r²SCAN gives a (100)-oriented tetragonal CoGe2Ti surface (P4/nmm, no. 129) (7.4 Å film) a work function Φ of 4.43 eV.
GGA-PBEsol predicts that a neutral Zr_Y center (site 2 of 2) in rhombohedral MnS6Y2Zr (R3, no. 146) (30-atom cell, from the pure elements) has an E_form of 1.50 eV.
HSE06 gives a (10-10)-oriented rhombohedral MgPb3S2Se2 surface (R-3m, no. 166) (5.9 Å film) a computed energy band gap of 1.42 eV.
SevenNet-l3i5 (machine-learned potential) gives a (001)-oriented InLiO6Si2 clinopyroxene surface (5.1 Å film) a specific surface energy of 1.17 J m⁻².